Calculated properties

BaPd2Sb2, (100) slab, ~7 Å thick by optB88-vdW => computed band gap 0.00 eV
RhPt5 (space group P4/mmm) by HSE => computed band gap 0.00 eV
YCoAl2 (space group Cmcm) by HSE => computed band gap 0.00 eV
Ti2Si (space group I4/mcm) by mBEEF => computed band gap 0.00 eV
La6AgGa(100) slab (space group I4/mmm), film 10.6 angstroms in thickness by HSEsol => computed band gap 0.00 eV
Fe9AlGa2 (space group P-3m1) by HSE03 => computed band gap 0.00 eV
Pd3Au3Ga2(10-10) slab (space group P-62m), film 18.3 angstroms in thickness by HSE => computed band gap 0.00 eV
BaLaNO(11-20) slab (space group R3m), film 5.7 angstroms in thickness by HISS => computed band gap 1.75 eV
Ca2Au2Al, (100) slab, thickness t ≈ 15 Å (ordered-cell indices), Ag substitution at the outermost Au sites by HSE => computed band gap 0.00 eV
Cu3Al (space group P63/mmc), (0001) surface, 8.4 Å film by HSE => computed band gap 0.00 eV
GaAl2AsSb2 (space group Cm), (010) surface, 8.5 Å film by WC => computed band gap 0.81 eV
CsGaH4(100) slab (space group Pnma), film 9.9 angstroms in thickness by HISS+SOC (remark: doubtful: the cells may differ in a second way, such as a distortion that only some of them made, so their differences needn't come from the stated change) => computed band gap 6.29 eV
Pd7Au3(110) slab (space group C2/m), film 7.6 angstroms in thickness by v2-sregTM => computed band gap 0.00 eV
Y2AgSe(110) slab (space group Cmcm), film 11.7 angstroms in thickness by HSE => computed band gap 0.00 eV
SrMgTiPt2 (space group I-4m2) by HSE => computed band gap 0.00 eV
In4GeS3 (space group Pmmn), (100) surface, 8.3 Å film by r²SCAN => computed band gap 0.00 eV